DFT results

Cu at the Σ5 (001) twist grain boundary in fcc Ir, one solute atom per 0.74 nm² | r²SCAN (remark: this method missed its lab check) | energy change on moving the solute from a substitutional site in bulk Ir to the most stable segregation site -0.27 eV